Computed values

Compound, Space group, Case, Theory, Remark, Surface energy [J/m²]
Al₂NP (110) surface, "Pmc2₁, orthorhombic", 12.0 Å film, PET-OMAD-S+D3(BJ) (machine-learned potential), -, 1.29
Zr5RuCo4, P4/mmm, "(110) surface, 4.5 Å film", MACE-MPA-0 (machine-learned potential), -, 1.45
Fr₂PdH₆ (110) surface, "Fm3̄m, cubic", 12.8 Å film, HSE06, -, 0.14
Y₄C₂Te (112̄0) surface, "R3̄m, rhombohedral", 3.7 Å film, HSE06, doubtful: it includes the strain energy of another functional's geometry, 0.80